First-principles data

tetragonal BaNd₂PdO₅ in #127 / GW (G₀W₀@r2SCAN) (remark: 4f levels left out) / calculated band gap: 4.20 eV